Calculated properties

compound; symmetry; method; result
BeAg2SnTe3Se; No. 1; hybrid DFT (HSE06); average distance between each Te atom and its closest neighbour 2.457 Å
ordered KSeTe0.5S0.5P; No. 1; DFT-PBEsol; average distance between each Te atom and its closest neighbour 2.441 Å
BaSrTiTe4; No. 11; hybrid DFT (HSE06); average distance between each Te atom and its closest neighbour 2.581 Å
PdTeSe4; No. 10; DFT (r2SCAN); "average distance between each Te atom and its closest neighbour 2.802 Å; average distance between each Se atom and its closest neighbour 2.473 Å"
TeCl; No. 12; r2SCAN+D3(BJ); average distance between each Te atom and its closest neighbour 2.621 Å